DFT-PBEsol predicts that Al substituting for Si (4-fold site) in PuPt2Si2 (Cmme) (1 in 12) (remark: not the ground state) has a substitutional energy of -0.03 eV. hybrid DFT (HSE06) predicts that a Cu<sub>i</sub><sup>0</sup> center in monoclinic RaCuB<sub>2</sub>O<sub>5</sub> (No. 5) (27-atom supercell) has a calculated E<sub>gap</sub> (HOMO-LUMO) of 0.065 eV and a largest on-site spin moment of 0.753 Bohr magnetons. DFT (r2SCAN) gives a Va<sub>Ge</sub><sup>0</sup> center (5-fold site) in tetragonal Ca<sub>2</sub>PdCu<sub>4</sub>Ge<sub>3</sub> (No. 115) (30-atom supercell) a mean outward NN displacement Δr around the defect of -0.437 Å and a maximum host-atom displacement Δr<sub>max</sub> of 2.659 Å. DFT-PBEsol predicts that hexagonal VFeSb (No. 194) has a cell length a of 4.337 Å, a lattice parameter c of 5.197 Å, a density ρ of 8.965 g cm⁻³, a mean nearest-neighbour distance of 2.536 Å and a smallest interatomic separation of 2.504 Å. DFT (r2SCAN) gives the (110) surface of Au8Ge (I4/mmm) (18.5 Å film) an average DOS within approximately ±0.2 eV of the Fermi level of 0.341 states/eV per atom. DFT-PBEsol predicts that a (100)-oriented orthorhombic CaHOF surface (No. 31) (t<sub>film</sub> = 7.0 Å) has an ionisation energy of 6.05 eV. PET-OMat-S+D3(BJ) (machine-learned potential) predicts that a Si<sub>In</sub> center (site 4 of 4) in monoclinic ordered Sc<sub>0.2</sub>In<sub>0.8</sub>N (No. 8) (1 in every 12 substituted) has a substitutional energy of -2.57 eV. HISS predicts that a (10-10) film of Zr6PdSe2 (about 13 Å thick (on the ordered crystal's own axes), with Ti for the outermost Zr) has a magnetic moment of 0.27 Bohr magnetons per atom. r2SCAN+rVV10 gives Sc substituting for Ni in Ni2B (I4/mcm) (1 in 16) an average DOS within approximately ±0.4 eV of the Fermi level of 0.532 states/eV per atom. r2SCAN+D3(BJ)-ATM predicts that a (110)-oriented tetragonal AgCu<sub>4</sub>Zn<sub>5</sub> surface (No. 123) (t<sub>film</sub> = 8.1 Å) (remark: doubtful) has an average DOS within approximately ±0.2 eV of the Fermi level of 0.258 states/eV per atom. GAM gives a Pt<sub>Ni</sub> center (next to 4 Ni and 8 Zn) in tetragonal FeNi<sub>4</sub>Zn<sub>3</sub> (No. 123) (x_Pt = 6.25%) an average DOS within approximately ±0.4 eV of the Fermi level of 0.524 states/eV per atom, a spin polarization near the Fermi level of -34.22 %, a net spin magnetic moment per cell of 14.77 Bohr magnetons and a largest on-site spin moment of 2.947 Bohr magnetons. hybrid DFT (HSE06) gives orthorhombic TaIr (No. 51) an average DOS within approximately ±0.4 eV of the Fermi level of 0.619 states/eV per atom.